Computed values

* the gas-phase ion-pair formation e⁻ + BiOF → BiF⁺ + O⁻ + e⁻: ωB97M-V//ωB97X-D3(BJ) (remark: not checked against measurements) thermochemical threshold energy at 0 K 10.34 eV
* wurtzite AlN with 16.7% In on the cation sublattice, the In atoms filling neighboring basal planes in turn, stress-free, Al40In8N48 cell: DFT-LDA (remark: not checked against measurements) lattice constant a 3.151 Å, lattice constant c 5.098 Å
* polar o-HfO₂ with 12.5% of the cations replaced by Sc and 3.12% of the O sites left vacant as compensation, (001) film at +2% biaxial strain, one quasi-random Hf28Sc4O62 cell: r2SCAN meta-GGA (remark: not checked against measurements) lattice constant a 5.325 Å, lattice constant b 5.141 Å, lattice constant c 5.016 Å
* low quartz (silicon dioxide), nitrogen substitutional on oxygen neighboring a boron substitutional on silicon (N_{O}–B_{Si}), charge 0, spin 1, about C1 symmetry, nucleus: Si with 3 O at 1.59 to 1.60 Å and 1 N at 1.78 Å, 1.78 Å from the atom with the most spin: HSE06 hybrid DFT (remark: the ground state is unsure; HSE06, which gave the structure, may spread the hole too far; the isotropic part lacks core polarization) principal ²⁹Si hyperfine value (smallest in size) 23.9 MHz, principal ²⁹Si hyperfine value (middle in size) 26.1 MHz, principal ²⁹Si hyperfine value (largest in size) 26.4 MHz
* cubic rhodium aluminide (space group No. 221), site-exchange disorder, long-range order parameter 0.91, where 1 is ordered and 0 random: DFT (PBEsol) density 8.12 g/cm³, volume change from the perfect crystal with as many sites (uncertain by 0.5 points or more) 1.3 %
* non-crystalline SiBCN with 8 atom % H (represented by Si₂₈B₂₄N₅₄C₈H₁₀), one HF molecule, at one cell's lowest site, centred 1.91 Å from the nearest atom of the undisturbed glass, closest contact H to N 1.51 Å, at rest: r²SCAN+rVV10 (remark: the glass is a bond-switching model; for the intact gas, which may also react with the glass) Bader charge of the molecule -0.11 e, bond length in the molecule 1.023 Å, largest displacement of an atom of the glass 0.29 Å, strain energy of the glass 0.15 eV
* a 6-atom Sn cluster on Mo(110), lowest form found, unreacted with the surface: RPBE (remark: the same calculation in r2SCAN+rVV10 missed its lab check; a larger cell may hold a lower, longer shape) binding energy per atom against isolated adatoms (positive if bound) 0.04 eV, energy to detach one atom as an isolated adatom -0.05 eV, binding energy per atom against free atoms (positive if bound) 3.91 eV, energy to split into adsorbed clusters of 4 and 2 atoms -0.26 eV, energy to split into adsorbed clusters of 3 and 3 atoms -0.25 eV
* wurtzite AlN alloyed with Sc at 4.17% of the cation sites, stress-free, one quasi-random Al46Sc2N48 cell: r2SCAN meta-GGA longitudinal sound speed along c at open circuit 10.85 km/s
* one Cr atom on free-standing monolayer h-BN with a four-atom hole (one N and its three neighbours) whose 6 rim atoms are replaced by O: r²SCAN+rVV10 (remark: not checked against measurements) barrier to pass through the sheet from where it lands 0.67 eV
* clean NiAl(110), surface Ni atom (bonded to 6 Al and 4 Ni, and to 2 Si of the adsorbate; 0.1 Å above the adsorbate-free surface's top heavy atom) beside intact adsorbed Si2H6, coverage 1.08 per nm²: RPBE ΔSCF on r²SCAN+rVV10 geometries (remark: its lab check passed, but had no case like this; partly dissociated, with a bond stretched by over 18%) core-level Ni 2p3/2 binding energy (from the Fermi level, calibrated to one measured line) 853.45 eV, core-level Ni 2p3/2 binding-energy shift (relative to the substrate's own line) 0.57 eV
* β-Si₃N₄(0001) (NH₂: 6.0 nm⁻², NH: 6.0 nm⁻²), band of the antisymmetric N-H stretch of weakly hydrogen-bonded NH2 bonded to Si (2 modes per cell) at the reacting site before the step N-H* + SiMe3Cl → N-SiMe2Cl* + CH4, 1.5 nm² cell: r²SCAN+rVV10 (remark: such values missed their lab check in r2SCAN+rVV10) harmonic wavenumber (intensity-weighted mean) 3600 cm-1, harmonic wavenumber with D in place of H 2654 cm-1
* isolated slab with 2 metal-atom layers built from bulk P42/nmc Hf₀.₅Zr₀.₅O₂ in the (001) orientation, indexed on a 3.6 × 3.6 × 5.2 Å cell, Hf and Zr in alternate planes, bare, held to its symmetry: HSE06 on r²SCAN+rVV10 geometries (remark: this method missed its lab check; keeps its phase only while its symmetry is held; the k-mesh can miss a band edge) ionisation energy (from the bulk band edge, mean of both faces) 8.20 eV
* oxygen-deficient ferroelectric o-phase Hf₀.₅Zr₀.₅O₂ (Pca2_1), uncompensated, O-site vacancy fraction 1.56%, (001) film at 0% biaxial strain, one quasi-random Hf16Zr16O63 cell, single domain, axis 1 the long one and 3 along the polarization as counted from fluorite: DFT-LDA (remark: not checked against measurements) elastic constant C44 91 GPa, elastic constant C55 98 GPa, elastic constant C66 138 GPa
* gas-phase reaction La(C5Me5)3 → La(C5Me5)2 + C5Me5: a collision-limit estimate on ωB97M(2)//PBE0-D3(BJ) (remark: not checked against measurements; the functionals disagree widely) log10 of an upper bound on the high-pressure rate constant in s⁻¹ (200 °C) -9.4, log10 of an upper bound on the high-pressure rate constant in s⁻¹ (300 °C) -3.7, log10 of an upper bound on the high-pressure rate constant in s⁻¹ (400 °C) 0.4
* amorphous HfO₂ film surface with an areal OH density of 6.7/nm², (cyclopentadienyl)tris(dimethylamido)hafnium adsorbed on a full inhibitor layer of aniline (bound by aniline + OH* → C6H6N* + H2O; 4.2 per nm²), less one molecule per cell,, 1.19 nm² cell: optB88-vdW//r²SCAN+rVV10 (remark: not checked against measurements; one patch of a glass that a learned potential made) molecular adsorption energy (negative if bound) -1.07 eV
* gas-phase reaction GeMe3(nPr) → GeHMe3 + propene: PBE0-D3(BJ) magnitude of the transition state's imaginary frequency 860 cm-1, C-H distance in the transition state (breaking bond) 1.694 Å, Ge-C distance in the transition state (breaking bond) 2.398 Å, Ge-H distance in the transition state (forming bond) 1.757 Å